Simulation summary

HSE06 run on MgSc2SnO6 (P-3m1, trigonal), (10-10) slab, film thickness 11.6 Å finished: electron affinity = 3.34 eV
HSE06 run on silver gallium sulfide (AgGaS2) (Pmn21, orthorhombic), (100) slab, film thickness 3.9 Å finished: electron affinity = 3.22 eV
HSEsol run on MgZn4Se5 (I-4), (100) surface, 13.5 Å film finished: electron affinity = 4.34 eV
r2SCAN+D3(BJ)-ATM run on Ba2YTaO6 (I4/m), (100) surface, 8.9 Å film finished: electron affinity = 1.85 eV
r2SCAN run on Sn2Ge3SeTe4 (R3m, rhombohedral), (11-20) slab, film thickness 6.5 Å (remark: doubtful: the cell's symmetry or starting geometry may have kept it from a lower structure) finished: electron affinity = 4.23 eV
MS1 run on MgBeCd2Te4 (Cm, monoclinic), (010) slab, film thickness 4.4 Å finished: electron affinity = 2.97 eV
rVV10 run on InClBr2 (C2, monoclinic), atomically thin sheet, N = 2 layers finished: electron affinity = 4.89 eV
HSE06 run on CaPb2Br6, sulfur atom occupying a bromine lattice site (S_{Br}) (next to 3 Pb) in a sheet, 1-in-18 replacement finished: electron affinity = 6.28 eV
PBEsol run on AgCd2GaSe4 (I-42m, tetragonal), (100) slab, film thickness 9.0 Å finished: electron affinity = 4.73 eV
HSE06 run on Na2PdSe2 (Cmc21), (100) surface, 3.7 Å film finished: electron affinity = 2.52 eV
r2SCAN+D3(BJ)-ATM run on Cs2Sb (Pnma, orthorhombic), (010) slab, film thickness 9.5 Å (remark: doubtful: the result may have an error that comes from the set-up or the analysis) finished: electron affinity = 1.61 eV
MS0 run on MgBiO3 (R-3, rhombohedral), (11-20) slab, film thickness 5.6 Å finished: electron affinity = 4.72 eV
SCAN+rVV10 run on β-CsBiS2, (001) slab, film thickness 3.6 Å finished: electron affinity = 2.19 eV
r2SCAN+D3(BJ) run on germanium phosphide (GeP) (R3m, rhombohedral), atomically thin sheet, N = 2 layers (remark: doubtful) finished: electron affinity = 4.48 eV
optPBE-vdW run on strontium zinc oxide (SrZnO2) (Pna21, orthorhombic), (100) slab, film thickness 9.4 Å finished: electron affinity = 2.12 eV
r2SCAN run on EuSnF7 (P21), (100) surface, 11.8 Å film finished: electron affinity = 8.15 eV
r2SCAN+D3(BJ) run on BaBi2O4 (C2/m), sheet, 2 layers finished: electron affinity = 1.69 eV
PBEsol+D3 run on Ag2CdSiS2Se2 (Fmm2, orthorhombic), (110) slab, film thickness 14.1 Å finished: electron affinity = 5.15 eV
r2SCAN run on Ga5PAs2Sb2 (Cm, monoclinic), (010) slab, film thickness 4.1 Å finished: electron affinity = 3.70 eV
AM05 run on Tl2HgGeTe4 (I-42m, tetragonal), (100) slab, film thickness 12.5 Å finished: electron affinity = 4.34 eV
HSE06 run on KCrS2 (P-3m1), (10-10) surface, 6.2 Å film finished: electron affinity = 3.62 eV
r2SCAN+rVV10 run on ordered Hg0.5Zn0.5Se (Cm, monoclinic), (010) slab, film thickness 8.3 Å finished: electron affinity = 4.41 eV
HSE12 run on CsCaMnCl6 (C2, monoclinic), (100) slab, film thickness 6.9 Å finished: electron affinity = 5.68 eV
HSEsol run on ScCuSSe (C2/m, monoclinic), (110) slab, film thickness 10.7 Å finished: electron affinity = 3.85 eV